An atomically thin sheet of Mn2SbPSe6 was studied in PBE (remark: doubtful: the cell and its end members may not have kept one structure), where its mixing energy relative to isostructural MnPSe3 and MnSbSe3 sheets equals -2.566 meV per atom.